Simulation summary

The reaction SiH2* → SiH* + H* (further dissociation; following SiH4 → SiH3* + H* and then SiH3* → SiH2* + H*; the grafted Si is bonded to three Cu of the surface) on clean (111) surface of Cu (0.88 nm² cell) was studied in transition-state theory on r2SCAN+rVV10 (remark: not checked against measurements), where its log10 of the rate constant of crossing the barrier in s⁻¹ (100 °C) equals 11.3, its log10 of the rate constant of crossing the barrier in s⁻¹ (200 °C) equals 11.6, its log10 of the rate constant of crossing the barrier in s⁻¹ (300 °C) equals 11.9 and its log10 of the rate constant of crossing the barrier in s⁻¹ (400 °C) equals 12.1.

F on C's site next to vanadium (V, which isn't a vacancy) on Si's site in 4H-SiC in P63mc (in its lowest form at each charge) was studied in DFT (r2SCAN) (remark: not checked against measurements), where its lowest principal value of the elastic dipole (positive if it expands the crystal) (charge +2, Fermi level at the valence band top) equals 4.5 eV, its middle principal value of the elastic dipole (positive if it expands the crystal) (charge +2, Fermi level at the valence band top) equals 15.1 eV and its highest principal value of the elastic dipole (positive if it expands the crystal) (charge +2, Fermi level at the valence band top) equals 15.4 eV.

Within r2SCAN+rVV10//rev-vdW-DF2, SiH3CH3* → SiH2CH3* + H* on the Si-terminated Mo3Si(110) surface with 3.0 CO/nm² preadsorbed (1.35 nm² cell) (remark: not checked against measurements) is found to have a reaction energy (each species adsorbed separately) of -0.15 eV.

An In atom (with a share of the trapped electrons; neighbours O at 2.12, 2.21, 2.23, 2.34 and 2.41 Å; nearest metal In at 2.78 Å; 2.61 Å from the defect) at interstitial H (charge -1; as a hydroxyl; nearest metals Ga at 2.4 Å, Ga at 2.6 Å, In at 2.6 Å, Ga at 2.7 Å and In at 3.0 Å) in amorphous In-Ga mixed oxide with a molar In-to-Ga ratio of 1:2 was studied in HSE06 ΔSCF on r2SCAN geometries (remark: not checked against measurements; a learned potential made the glass; metals trap two of the electrons, and in HSE06 such forms are almost never as stable as charge +1; without the cell's charged background, about 0.2 eV higher per unit of positive charge), where its core-level In 3d binding-energy shift (relative to its element's mean in the defect-free film) equals -0.33 eV.

Pca2₁ HfO2 with 6.25% Tm on cation sites, compensated by vacancies on 1.56% of O sites (stress-free, one quasi-random Hf30Tm2O63 cell) was studied in DFT (PBEsol) (remark: not checked against measurements), where its lattice constant a equals 5.239 Å, its lattice constant b equals 5.031 Å and its lattice constant c equals 5.068 Å.

Within r2SCAN molecular dynamics, the recoil ejection of H from the surface of β-Si3N4(0001) with F and NH coverages of 6.0 and 6.0 nm⁻² (kick 25° from the outward normal at a random open azimuth to the H atom, which has 1 H-N bond to the surface and lies 0.45 Å below the highest atom, 1.50 nm² cell at 0 K) (remark: not checked against measurements) is found to have a threshold recoil energy of 5.69 eV and a ratio of the threshold recoil energy to the frozen-atom removal energy of 1.13.

Within DFT (r2SCAN), a Zn atom (bonded to 5 O; to 4 O without the defect; 2.67 Å from the defect) at interstitial H (charge +1; as a hydroxyl; nearest metals Ga at 2.3 Å, Zn at 2.4 Å, Zn at 2.4 Å, Ga at 2.7 Å and Zn at 2.7 Å) in a-In–Ga–Zn–O with cation ratio In:Ga:Zn = 1:3:2 (remark: not checked against measurements; a learned potential made the glass; without the cell's charged background, about 0.2 eV higher per unit of positive charge; with the core hole its sign may differ) is found to have an initial-state Zn 1s binding-energy shift (relative to its element's mean in the defect-free film) of -0.13 eV and an initial-state Zn 1s binding-energy shift (relative to the same atom without the defect) of -0.26 eV.

Within RPBE, C at a vacancy trap site in Co in P6_3/mmc (ferromagnetic, C next to 5 Co) (remark: not checked against measurements) is found to have a binding energy of interstitial C to the vacancy (positive if they attract, without zero-point energy) of 0.24 eV and a binding energy of interstitial C to the vacancy (positive if they attract, with zero-point energy) of 0.26 eV.

A Cl atom (in ClMoO2; bonded to Mo) of the adsorbed product of the step MoO2Cl2 → MoO2Cl* + Cl* on bare Ni(111) slab (coverage 1.20 per nm²) was studied in RPBE ΔSCF on r2SCAN+rVV10 geometries (remark: not checked against measurements; the product may have lower forms), where its core-level Cl 2p3/2 binding-energy shift (relative to Cl bonded to Mo in gaseous MoO2Cl2, after adding the adsorbate-free surface's work function) equals -3.06 eV.

Within PBE0-D3(BJ)/SMD//B3LYP-D4 with no outer waters, the aqueous conversion of [Ni(HO2)(H2O2)(O2)(H2O)3] (octahedral, quartet, ligand bound by 2 O and 1 OH, protonated at O ×2 and coordinated O) to [Ni(HO2)(H2O2)(O2)(H2O)2] (octahedral, doublet, ligand bound by 3 O and 1 OH, protonated at O ×2 and coordinated O) (balanced by liquid water; ligand, in any protonation state: peroxide) (remark: not checked against measurements; a ligand is largely a radical, so the oxidation state is only formal) is found to have a standard Gibbs energy change at 25 °C of 18.8 kJ/mol.

Within HSE06-D3(BJ)//r2SCAN+rVV10, the etch step CH3Cl(g) → CH3 (on 1 O) + Cl (on 1 Ti), with the surface's Ti-O parted (CH3Cl breaking its C-Cl bond) on bare anatase TiO2(001) (1.28 nm² cell) (remark: not checked against measurements; the surface is metastable, as it has a lower form) is found to have an adsorption energy before reaction (negative if bound) of -0.63 eV and a reaction energy (from the separated reactants to the product) of -1.65 eV.

Within ωB97X-D3(BJ), the transition state of the gas-phase protolysis Ru(OH)F4 + H2O → Ru(OH)2F3 + HF (doublet path) (remark: spin-contaminated) is found to have a Ru-F distance (breaking bond) of 2.10 Å, a Ru-F Mayer bond order (breaking bond) of 0.45, a H-O distance (breaking bond) of 1.29 Å, a H-O Mayer bond order (breaking bond) of 0.38, a Ru-O distance (forming bond) of 1.96 Å and a Ru-O Mayer bond order (forming bond) of 0.77.

An O atom (bonded to 2 Ga and 2 Zn; 3.15 Å from the defect) at interstitial H (charge -1; as a hydroxyl; nearest metals In at 2.6 Å, Ga at 2.6 Å, In at 2.7 Å, Ga at 2.8 Å and In at 2.8 Å) in a-In–Ga–Zn–O with cation ratio In:Ga:Zn = 2:3:1 was studied in HSE06 on r2SCAN geometries (remark: such values missed their lab check; a learned potential made the glass; metals trap two of the electrons, and in HSE06 such forms are almost never as stable as charge +1; includes a lasting rearrangement of the glass), where its quadrupole coupling C_Q of ¹⁷O equals 3.45 MHz.

Within PBEsol ΔSCF on r2SCAN+rVV10 geometries, a C atom (in a molecule with no bond to the surface; bonded to 3 H and C; one of 2 alike) of intact adsorbed Ru(EtCp)2 on hydroxylated monoclinic HfO2(-111), with 2.3 terminal OH and 2.3 bridging OH per nm² (coverage 0.76 per nm²) (remark: its lab check passed, but had no case like this) is found to have a core-level C 1s binding energy (from the vacuum level of the adsorbate-free surface, calibrated to one measured line) of 289.77 eV.

Vacancy-assisted Na migration in C1 Zr1 in Fm-3m (on Zr's site, paired with a vacancy of Zr) was studied in RPBE on r2SCAN geometries (remark: the same calculation in r2SCAN missed its lab check), where its activation energy of diffusion at a fixed vacancy concentration equals 2.38 eV.

Zn_Sn-N_O in rutile SnO2 in P4_2/mnm (charge +2, spin 1/2, about C1 symmetry, nucleus: Sn with 6 O at 1.99 to 2.26 Å, 3.17 Å from the atom with the most spin) was studied in PBEsol on HSE06 geometries, where its net spin on the atom (in its Voronoi cell) equals 0.015 electrons.

Within r2SCAN ΔSCF on r2SCAN+rVV10 geometries, an N atom (bonded to 3 C and Al) of intact adsorbed AlH3(NMe3) on bare Ru(0001) slab (coverage 0.99 per nm²) (remark: not checked against measurements) is found to have an initial-state part of the N 1s shift (relative to N bonded to 3 C and Al in gaseous AlH3(NMe3), after adding the adsorbate-free surface's work function) of 2.32 eV.

The Ti_Al defect in Al1 N1 (charge -1, spin 1, about C3v symmetry, nucleus: Al with 4 N at 1.85 to 1.92 Å, 2.93 Å from the atom with the most spin, mean of 3 alike) was studied in r2SCAN on HSE06 geometries (remark: the sign means little, as η is near 1), where its quadrupole coupling eQVzz/h of ²⁷Al equals -1.62 MHz.

Within DFT (PBEsol), the band of the Si-O stretch of O bonded to Hf and Si (mixed with the Hf-O stretch of O bonded to Hf and Si; one mode per cell) at the reacting site after the step Hf-O-H* + AlMe3 → Hf-O-AlMe2* + CH4 (earlier: HfCl4 binds at O-H and loses Cl as HCl, then H2O replaces the grafted group's Cl with OH, releasing HCl (three times)) on α-cristobalite SiO2(101) with 4.9 single silanols per nm² (1.6 nm² cell) (remark: such values missed their lab check in r2SCAN+rVV10; the product may have lower forms) is found to have a harmonic wavenumber of 1006 cm-1.

Ir in place of one Si atom 1.9 Å below the Si-terminated NbSi2(10-12) surface was studied in r2SCAN+rVV10 on rescaled rev-vdW-DF2 geometries (remark: the same calculation in rev-vdW-DF2 missed its lab check on pure metals), where its substitution energy (Ir taken from solid Ir, Si returned to solid Si) equals 0.94 eV and its segregation energy (from the like site 4.1 Å deep, negative if this site is favored) equals -0.59 eV.

Within binary-encounter-Bethe (BEB) theory on G0W0 levels//ωB97X-D3(BJ), gaseous RuO2Cl2 (name: dichlorodioxoruthenium) (remark: not checked against measurements) is found to have a total electron-impact ionization cross section at 12 eV of 0.140 Å², a total electron-impact ionization cross section at 15 eV of 1.48 Å², a total electron-impact ionization cross section at 20 eV of 4.56 Å², a total electron-impact ionization cross section at 30 eV of 8.97 Å², a total electron-impact ionization cross section at 50 eV of 12.9 Å² and a total electron-impact ionization cross section at 70 eV of 13.9 Å².

the reaction HfH(NH2)(Cp)* → HfH(Cp)* + NH2* on Hf/N-terminated HfN(100) was studied in harmonic transition-state theory on optB88-vdW//rev-vdW-DF2 (remark: the same calculation in rev-vdW-DF2 missed its lab check on barriers), where its log10 of the forward rate constant in s⁻¹ (200 °C) equals -0.3, its log10 of the forward rate constant in s⁻¹ (300 °C) equals 2.0, its log10 of the forward rate constant in s⁻¹ (400 °C) equals 3.6 and its log10 of the backward rate constant in s⁻¹ (300 °C, per site at unit coverages) equals 10.2.

Within harmonic transition-state theory on rev-vdW-DF2, the reaction Cu(hfac)2* → Cu(CF3C(O)CC(CF3)O)(hfac)* + H* on Al-terminated θ-CuAl2(001) precovered with 10.9 H per nm² (1.83 nm² cell, hfac: hexafluoroacetylacetonate) (remark: this method missed its lab check on clean surfaces' barriers; the surface itself rearranges; the layer rearranges into a higher form than its reference, and a lower one may exist; it may split as it lands; the barrier may be too high, as the path starts above the reactants' lowest state; a lower path, on which other bonds change too, may exist; may be too fast, as any rise to the separated fragments isn't counted; further bonds break past the saddle) is found to have a log10 of the forward rate constant in s⁻¹ (200 °C) of -22.0, a log10 of the forward rate constant in s⁻¹ (300 °C) of -15.7 and a log10 of the forward rate constant in s⁻¹ (400 °C) of -11.2.

the Co-on-Ni substitutional defect at a CsCl-type NiAl Σ5 (210)[001] symmetric tilt CSL boundary (2.73 solute atoms per nm²) was studied in LDA + Landauer transport (remark: the same calculation in r2SCAN missed its lab check on pure metals' clean boundaries; the solute hardly binds there; the solute's site lies off the boundary plane; what a magnetic solute adds depends strongly on the functional; the functionals differ on the solute's moment; may not be converged; its magnetic state is unsure), where its specific resistance of one spin channel alone (spin up) equals 1.80 fΩ m² and its specific resistance of one spin channel alone (spin down) equals 1.80 fΩ m².